BeHgS2 in P-4m2 was studied in PBEsol (remark: doubtful: the cell and its end members may not have kept one structure), where its ΔE_mix vs. F-43m BeS and F-43m HgS equals 81.38 meV/atom.